Simulation summary

With r2SCAN+rVV10, we obtain for W2S5 (R3m, rhombohedral) a magnetization M of 0.00 Bohr magnetons per atom. With r2SCAN meta-GGA, we obtain for Ag2IrGa (P4/nmm, tetragonal) a magnetization M of 0.00 Bohr magnetons per atom. Calculations on K8SrCaW4ReO20(AsO4) (P1, triclinic) with HSE06 hybrid DFT yield a magnetization M of 0.00 Bohr magnetons per atom. Calculations on NaNi3Al4O12 (C2/m, monoclinic) with r2SCAN meta-GGA (remark: the magnetic order is undecided) yield a magnetization M of 0.05 Bohr magnetons per atom. With r2SCAN meta-GGA, we obtain for ReMnC (P63mc, hexagonal) a magnetization M of 0.00 Bohr magnetons per atom. With r2SCAN+U, we obtain for CsCuF4 (C2/c, monoclinic) a magnetization M of 0.00 Bohr magnetons per atom. With r2SCAN+rVV10, we obtain for Ru3AlSb4 (R-3m, rhombohedral) a magnetization M of 0.00 Bohr magnetons per atom. Calculations on TiTcO4 (P21/c, monoclinic) with r2SCAN meta-GGA yield a magnetization M of 0.00 Bohr magnetons per atom. With r2SCAN meta-GGA, we obtain for Ni3Pd5Ag (I4mm) a magnetization M of 0.42 Bohr magnetons per atom. With r2SCAN meta-GGA, we obtain for TmB13C (Ima2, orthorhombic) (remark: 4f moments left out) a magnetization M of 0.00 Bohr magnetons per atom. With r2SCAN meta-GGA, we obtain for Zr3Cu5 (Fmm2, orthorhombic) (remark: the magnetic order is undecided) a magnetization M of 0.03 Bohr magnetons per atom. Calculations on Zn3Ge3N4 (P2) with r2SCAN meta-GGA yield a magnetization M of 0.00 Bohr magnetons per atom. Calculations on Mg4CoNi (F-43m, cubic) with r2SCAN meta-GGA yield a magnetization M of 0.24 Bohr magnetons per atom. Calculations on GeSeS3 (I-42m, tetragonal) with r2SCAN+rVV10 yield a magnetization M of 0.00 Bohr magnetons per atom. With r2SCAN meta-GGA, we obtain for Co3Ga2Ge (Cmmm, orthorhombic) a magnetization M of 0.32 Bohr magnetons per atom. With r2SCAN+rVV10, we obtain for NiAs-type titanium arsenide (P63/mmc, hexagonal) a magnetization M of 0.00 Bohr magnetons per atom. With r2SCAN meta-GGA, we obtain for NdInVN3 (P4/mmm) (remark: 4f moments left out) a magnetization M of 0.00 Bohr magnetons per atom. With r2SCAN meta-GGA, we obtain for TaMo2C2 (P21/c) a magnetization M of 0.00 Bohr magnetons per atom. Calculations on CuInAlTe4 (Pmma) with r2SCAN+rVV10 yield a magnetization M of 0.00 Bohr magnetons per atom. With r2SCAN meta-GGA, we obtain for Ho2CuO4 (Cmce) (remark: 4f moments left out) a magnetization M of 0.00 Bohr magnetons per atom. Calculations on Y3MoN5 (P-1, triclinic) with r2SCAN meta-GGA yield a magnetization M of 0.00 Bohr magnetons per atom. With r2SCAN meta-GGA, we obtain for alpha-sodium trioxovanadate(V) (C2/c, monoclinic) a magnetization M of 0.00 Bohr magnetons per atom. With r2SCAN meta-GGA, we obtain for SiO2 (Pbca) a magnetization M of 0.00 Bohr magnetons per atom. With r2SCAN meta-GGA, we obtain for AgGaSiO5 (P1) a magnetization M of 0.00 Bohr magnetons per atom.